According to PBEsol on HSE06 geometries, the (Mg(Si) + Ti(Si)) complex in 4H-SiC (4H polytype, charge 0, spin 1, on the quasi-cubic site of Si and the quasi-cubic site of Si, about C1 symmetry, nucleus: Si with 4 C at 1.85 to 1.88 Å, 1.85 Å from the atom with the most spin) (remark: the ground state is unsure; the isotropic part lacks core polarization) has an isotropic ²⁹Si hyperfine coupling a of 9.04 MHz and an axial ²⁹Si hyperfine coupling b (A∥ = a + 2b) of 0.27 MHz.
At the DD-PBE0 on HSE06 geometries level, the Cl(i) defect in diamond cubic Si (charge 0, spin 1/2, about C2 symmetry, nucleus: Si with 4 Si at 2.33 to 2.36 Å, 5.51 Å from the atom with the most spin, mean of 4 alike) (remark: the cell is far too small for this state; sensitive to the k-mesh; the isotropic part lacks core polarization) shows an isotropic ²⁹Si hyperfine coupling a of -13.7 MHz and an axial ²⁹Si hyperfine coupling b (A∥ = a + 2b) of -0.44 MHz.
According to DD-PBE0 on HSE06 geometries, the Mn(Si) defect in sinoite (Si2N2O) (charge -1, spin 2, about C1 symmetry, nucleus: Si with 1 O at 1.62 Å and 3 N at 1.68 to 1.74 Å, 3.01 Å from the atom with the most spin) (remark: the isotropic part lacks core polarization) has an isotropic ²⁹Si hyperfine coupling a of -6.67 MHz and an axial ²⁹Si hyperfine coupling b (A∥ = a + 2b) of -0.72 MHz.
According to HSE06, Os on Si's site in β-Si3N4 (P63/m) (charge +2, spin 1, about Cs symmetry, nucleus: Si with 4 N at 1.71 to 1.76 Å, 3.02 Å from the atom with the most spin, mean of 2 alike) (remark: the ground state is unsure; the isotropic part lacks core polarization) has an isotropic ²⁹Si hyperfine coupling a of -4.28 MHz and an axial ²⁹Si hyperfine coupling b (A∥ = a + 2b) of -1.16 MHz.